Calculated properties

crystal, case, functional, remark, net Bader charge on the adsorbate [e], work function change on adsorption [eV], highest harmonic wavenumber of the adsorbate [cm-1]
HCOO(ads) on Rh(211) precovered with cyclopentadienyl (Cp) groups at 1.7 per nm², in-plane cell area 1.78 nm², rev-vdW-DF2, the search may have missed a lower arrangement of the layer, -0.58, -0.02, 2921